Computed values

## gas-phase dissociative electron attachment e⁻ + AlCl3(SMe2) → AlCl2(SMe2) + Cl⁻
CCSD(T)//ωB97X-D3(BJ) results
remark: not checked against measurements
thermochemical threshold energy at 0 K: 1.74 eV

## P2O5-SiO2 glass with an atomic ratio Si:P of 8:1 (model composition Si₃₂P₄O₇₄), one CO molecule, saddle point at one cell's diffusion bottleneck, centred 2.21 Å from the closest atom of the pristine glass, with a shortest contact of 2.53 Å (O–O)
r²SCAN+rVV10 results
remark: the glass is a bond-switching model
Bader charge of the molecule: -0.01 e
bond length in the molecule: 1.137 Å
largest displacement of an atom of the glass: 0.44 Å
strain energy of the glass: 0.33 eV

## gaseous W(CO)5(NH3)⁺, doublet, cation of: amminepentacarbonyltungsten
ωB97X-D3(BJ) results
largest C-W-N angle: 179 degrees

## perovskite SrTiO3 with 1 Mg for Ti and 2 La for Sr in 8 formula units, lowest arrangement found, stress-free, space group P1, pseudocubic axes a ≤ b ≤ c
r²SCAN+rVV10 results
remark: not checked against measurements; functionals disagree on how polar it is; omits the quantum motion that keeps real SrTiO3 non-polar; includes local shifts around the defects
mean polar displacement of Ti along a: 0.023 Å
mean polar displacement of Ti along b: 0.030 Å
mean polar displacement of Ti along c: 0.036 Å

## a-In₂O₃, O atom (bonded to 4 In at 2.22 to 2.47 Å), defect-free, melt-quenched sample 4
LAK on r²SCAN geometries results
remark: such values missed their lab check; a learned potential made the glass
quadrupole coupling C_Q of ¹⁷O: -2.53 MHz

## the aqueous cleavage of the Si-H bond of Si(OH)F2-H by water, 3 further explicit waters, in pure water, associative path
ωB97M-V/SMD//B3LYP-D4 results
remark: this method missed its lab check
gas-phase electronic part of the Gibbs energy barrier at 25 °C: 77.1 kJ/mol
continuum solvation part of the Gibbs energy barrier at 25 °C: -36.2 kJ/mol
zero-point part of the Gibbs energy barrier at 25 °C: -2.5 kJ/mol
thermal enthalpy part of the Gibbs energy barrier at 25 °C: -0.5 kJ/mol
entropic (-TΔS) part of the Gibbs energy barrier at 25 °C: 39.5 kJ/mol

## reaction Mo(NH2)(Cp)* → Mo(Cp)* + NH2* on Mo/N-terminated β-Mo2N(001)
rev-vdW-DF2 results
Mo-N distance in the transition state (breaking bond): 2.76 Å
magnitude of the transition state's imaginary frequency (rigid slab): 176 cm-1
net Bader charge on the adsorbate in the transition state: -0.44 e
zero-point correction to the forward barrier: -0.03 eV

## Ru adatom on free-standing monolayer 2H-MoS₂
r²SCAN+rVV10 results
most stable charge with Fermi level in mid gap: 0.00 e

## gas-phase ion-pair formation e⁻ + IrCp(NCMe) → IrCp⁻ + MeCN⁺ + e⁻, NCMe: acetonitrile
PBE0-D3(BJ)//ωB97X-D3(BJ) results
remark: not checked against measurements
thermochemical threshold energy at 0 K: 12.58 eV

## clean W(110) surface, reaction [C6H5N]H* + Hf(MeCp)2Me(OMe) → [C6H5N]Hf(MeCp)2(OMe)* + CH4 (Hf(MeCp)2Me(OMe) = methoxo(methyl)bis(methylcyclopentadienyl)hafnium) at a full inhibitor layer of aniline (bound by aniline → C6H6N* + ½ H2; 2.0 per nm²), lateral cell area: 1.48 nm²
r²SCAN+rVV10 results
remark: not checked against measurements; a spectator ligand has slipped on or left its metal
transition-state energy (relative to the separated reactants): 0.31 eV
activation barrier (from the adsorbed state): 1.44 eV

## reaction Ni(tmeda)Cl2(g) + 2 SiH4(g) → NiSi(s) + tmeda(g) + SiCl2(g) + 4 H2(g), tmeda: tetramethylethylenediamine
ωB97M-V with measured sublimation enthalpies and rev-vdW-DF2's formation energy of the solid results
remark: this method missed its lab check
reaction enthalpy at 298 K: -0.16 eV

## hydrogenated amorphous silicon nitride (SiN:H) with 20% H (modelled as Si44N62H26), reaction Si-H + HBr → Si-Br + H2 of one molecule with one Si-H bond, at one 1.47 Å bond picked for a low transition state, with the attacked Si bonded to 1 H and 3 N, and the leaving H to 1 Si, in the product
r²SCAN+rVV10 results
remark: the glass is a bond-switching model; the molecule splits at another bond first
Bader charge of the attacked Si: 2.94 e
Bader charge of the molecule's Br: -0.69 e

## gallium dangling bond back-bonded to three arsenic atoms near the interface of Al₂O₃ with the (110) surface of In₀.₅Ga₀.₅As, 1.1 Å deep in In₀.₅Ga₀.₅As, from interface 1 at its top (110) face bordering Al₂O₃
r2SCAN results
remark: one site in one model; shallow levels aren't counted
stable charge across the gap of In0.5Ga0.5As: 1 e

## amorphous Ta₂O₅ surface of 4.7 OH/nm² carrying the O-MoO₂Cl* product of the MoO₂Cl₂ step O-H* + MoO₂Cl₂ → O-MoO₂Cl* + HCl, reaction MoO2Cl* + H2 → MoHOCl(OH)*, lateral cell area: 1.27 nm²
optB88-vdW//r²SCAN+rVV10 results
remark: not checked against measurements; one patch of a glass that a learned potential made; the adsorbed and transition states count from slightly different forms of the surface; the precursor's own reaction is doubtful; the reference surface relaxed to a lower form; the slab has a lower form
activation barrier (from the adsorbed state): 1.63 eV

## gas-phase dissociative ionization e⁻ + SiCl2(OtBu) → SiCl2 + OtBu⁺ (rearranged) + 2 e⁻
r²SCAN-D4//ωB97X-D3(BJ) results
remark: not checked against measurements
thermochemical threshold energy at 0 K: 9.15 eV

## missing O atom near the interface of amorphous Hf₀.₅Zr₀.₅O₂ with amorphous SiO₂, site with 2 Hf and 1 Zr neighbors in amorphous Hf₀.₅Zr₀.₅O₂, 2.7 Å away from interface 1
HSE06 results
remark: one site in one model; this method missed its lab check
isotropic Hf-177 hyperfine coupling of the atom with the most spin (charge state +1): 88.6 MHz

## antipolar Pbca-Hf₀.₅Zr₀.₅O₂ with 12.5% of the host cations replaced by titanium, zero pressure, one Hf₁₄Zr₁₄Ti₄O₆₄ SQS
r²SCAN+rVV10 results
mean Bader charge of Ti: 2.36 e
mean Bader charge of Hf: 2.73 e
mean Bader charge of Zr: 2.69 e
mean Bader charge of O: -1.33 e

## 3C-SiC (F-43m), Ti on Si's site, in its lowest form at each charge
HSE06 results
remark: not checked against measurements
change in formation energy at a hydrostatic volume change of -1.5% (charge 0): 115 meV
change in formation energy at a hydrostatic volume change of +1.5% (charge 0): -112 meV
change in formation energy at -2% biaxial strain in the (001) plane (charge 0): 183 meV
change in formation energy at +2% biaxial strain in the (001) plane (charge 0): -217 meV
change in formation energy at -1% strain under uniaxial stress along [110] (charge 0): 50 meV
change in formation energy at +1% strain under uniaxial stress along [110] (charge 0): -57 meV

## reaction Mo(CH2CHCH2)Cp(CO)2* + O* → Mo(CH2CCH2)Cp(CO)2* + OH* on Mo(111)
harmonic transition-state theory on optB88-vdW//rev-vdW-DF2 results
remark: the same calculation in rev-vdW-DF2 missed its lab check on barriers
log10 of the forward rate constant in s⁻¹ (200 °C, per site at unit coverages): 3.8
log10 of the forward rate constant in s⁻¹ (300 °C, per site at unit coverages): 5.5
log10 of the forward rate constant in s⁻¹ (400 °C, per site at unit coverages): 6.7
log10 of the backward rate constant in s⁻¹ (300 °C, per site at unit coverages): -2.8

## interstitial F in non-crystalline In-Zn oxide of metal ratio In:Zn = 2:1, site where it relaxes to a fluoride ion in charge state -1, F coordinated to two In atoms at 2.08 and 2.12 Å, E_F at the CBM, relative to ½F₂
DD-PBE0 results
remark: a learned potential made the glass; not checked against measurements; one site in one model
formation energy (charge -1): -3.47 eV

## tetragonal (P42/nmc) ZrO2 with Ti on 6.25% of the cation sites, clamped to the polar phase's (111) plane at +1% biaxial strain, in its own lowest orientation, one quasi-random Zr30Ti2O64 cell
r²SCAN+rVV10 results
volume per cation site: 33.69 Å³
mean in-plane stress (positive if tensile): 0.5 GPa

## the fcc Cu(111) / C11b MoSi2(110) junction, listed from the bottom up, matched at 3:1 surface cells, strained by up to 1.7%, close-packed rows parallel
LAK + Landauer transport results
remark: the same calculation in r2SCAN missed its lab check on sharp joins of pure metals; an idealized interface; sensitive to the cell, as the crystal has few channels
specific resistance: 16.3 fΩ m²
mean electron reflection probability (incident from the lower Cu): 95.8 %
mean electron reflection probability (incident from the upper MoSi2): 55.6 %
Landauer conductance per area: 0.04641 ×10¹⁵ S/m²

## H-transfer step from adsorbed BHI₂ to the Cu(111) surface, BHI₂* → BI₂* + H*
optB88-vdW//rev-vdW-DF2 results
remark: the same calculation in rev-vdW-DF2 missed its lab check; only an estimate, as no saddle converged
activation barrier from the adsorbed reactant: 0.08 eV
energy of the transition state relative to the gas-phase reactant: -0.60 eV

## e + C₂HF → F + C₂H+ + 2e (dissociative ionization, gas phase), parent molecule: fluoroacetylene
B2GP-PLYP-D3(BJ)//ωB97X-D3(BJ) results
remark: this method's mean absolute error is over its lab check's limit
thermochemical threshold energy at 0 K: 17.11 eV

## amorphous In-Ga-Zn oxide (In:Ga:Zn = 5:1:6), O atom (bonded to 1 In and 3 Zn; 2.87 Å from the defect) at interstitial H (charge -1; as a hydroxyl; nearest metals In at 2.2 Å, Zn at 2.4 Å, Zn at 2.5 Å, In at 2.5 Å and In at 2.9 Å)
r2SCAN results
remark: such values missed their lab check; a learned potential made the glass; metals trap two of the electrons, and in HSE06 such forms are almost never as stable as charge +1; includes a lasting rearrangement of the glass
quadrupole coupling C_Q of ¹⁷O: 2.35 MHz
field-gradient asymmetry η: 0.36

## bare rutile SnO2(110), ordered monolayer of the thiol C18H38S (R-SH → RS* + H*, R = octadecyl, H* on a surface anion), molecular coverage 4.66 nm⁻², 2 per periodic cell
rev-vdW-DF2 results
remark: this kind of calculation missed its lab check; sensitive to the slab's thickness; such tilts were far too large; the slab's gap closes, so charge may pass between its sides
mean tilt of the tails from the surface normal: 37.5 degrees

## O on Se's site in free-standing monolayer SnSe (puckered)
r²SCAN+rVV10 with spin–orbit coupling results
remark: an unsure charge correction; such values missed their lab check
transition level above valence band (+2/0): -0.40 eV
transition level below conduction band (+2/0): 1.70 eV
transition level relative to the vacuum level (+2/0): -5.04 eV

## the reaction BH2OC(CF3)(CHC(CF3)(O))* → hfac* + BH2* on Ir(211), hfac: hexafluoroacetylacetonate
optB88-vdW//rev-vdW-DF2 results
remark: not checked against measurements; a bond is so stretched that an adsorbate may be little more than its pieces
reaction energy (each species adsorbed separately): -0.06 eV

## reaction Cu(acac)2* → Cu(acac)* + acac* on Al-terminated θ-CuAl2(001) precovered with 1.6 acac per nm², 1.83 nm² cell, acac: acetylacetonate
harmonic transition-state theory on rev-vdW-DF2 results
remark: this method missed its lab check on clean surfaces' barriers; the barrier may be far too high, as the path may not begin at the reactant's lowest pose; the saddle has no imaginary mode on a rigid slab; the surface itself rearranges; may be too fast, as any rise to the separated fragments isn't counted
log10 of the reaction probability per collision from the gas (300 °C, if the layer doesn't block it): 0.0

## dissociative ionization of gaseous Y(NH₂) by electron impact yielding Y⁺ + NH₂ + 2 e⁻
ωB97M-V//ωB97X-D3(BJ) results
remark: not checked against measurements; a ground state's spin is unsure; spin-contaminated
thermochemical threshold energy at 0 K: 10.41 eV

## one Cr atom on free-standing monolayer 1T-PtS2 with one S vacancy in the upper face
RPBE on r²SCAN+rVV10 geometries results
remark: the same calculation in r2SCAN+rVV10 missed its lab check; a lower state that displaces an atom of the sheet isn't counted
binding energy (at its deepest site, against the free atom, positive if bound): 2.50 eV
energy relative to an adatom on the pristine sheet (at its deepest site): -1.16 eV

## rhombohedral lanthanum aluminate (R3̄c), Au substituting for Al
r2SCAN results
remark: this charge state isn't settled
distance from the Au atom to its nearest neighbour, O (charge -2): 1.97 Å
displacement of the Au atom from the lattice site (charge -2): 0.87 Å